Crystal & Symmetry & System & Theory & Remark & Result \\
\hline
GeSiO$_4$ & P$\bar{4}$2$_1$m & - & PBEsol & - & calculated minimum direct energy gap 2.585 eV \\
PbRbI$_2$Br & Pmmm & initial symmetry P21/m & LDA & doubtful: it includes the strain energy of another functional's geometry & E − E(Pmmm) -0.07 meV per atom \\
SnWO5 & Pm & +1.5% biaxial strain in the (001) plane & PBEsol & - & maximum first-shell bond length around tin 2.145 Å; strain along the (001) plane normal -0.261 % \\
AlGaAs$_2$ & P3m1 & fixed GaAlP$_2$ cell & HSE06@PBE & - & calculated minimum direct energy gap 2.072 eV \\
VSr$_8$Ge$_2$O$_{14}$ & C2 & - & PBE+U & - & unit-cell edge length a 19.12 Å; length of lattice vector b 5.793 Å; cell length c 7.408 Å; interaxial angle β in the conventional cell 109.3 degrees \\
CoPt2PdSi4 & Pm & +2% biaxial strain in the (100) plane & PBE & - & cell volume per atom 15 Å^3/atom \\
half-Heusler ScNiBi & F-43m & -2.4% biaxial strain in the (001) plane & SevenNet-0 (machine-learned potential) & without LO-TO splitting & highest optical phonon frequency at Γ 197 cm-1 \\
Ti$_2$BaKO$_6$ & P4/mmm & - & WC & doubtful: it includes the strain energy of another functional's geometry & formation energy from the elements -2.9 eV/atom \\
Al$_2$PAs & R3m & ε$_{biax}$ = +3.6% in the (0001) plane & PBE+D3(BJ) & - & cell volume per atom 23 Å^3/atom \\
VWCN & Pmn21 & - & LDA & - & density of states within about 0.2 eV of the Fermi energy 0.149 states/eV per atom \\
Sn$_4$Si & R$\bar{3}$m & - & PET-OMat-S (machine-learned potential) & - & bulk modulus B 39 GPa \\
GaInN$_2$ & P3m1 & ε$_{biax}$ = -1% in the (10$\bar{1}$0) plane & GFN1-xTB (tight binding) & - & lowest zone-centre optic mode frequency (negative when imaginary) 77.50 cm-1 \\